Calculations on the aqueous cleavage of the Si-O bond of SiF-O at a corner of the prism Si6O9, on the edge between its two triangles, whose other corners bear H (a cluster model of SiO2) by acid hydrolysis with H3O⁺ (3 further explicit waters, etchant at 1 mol/L, associative path) with r2SCAN-D4/SMD//B3LYP-D4 (remark: this method missed its lab check; probably too high, as the hydronium must stay beside the bond) yield a relative Gibbs energy of the post-reaction complex (25 °C, separated reactants as zero) of 32.8 kJ/mol.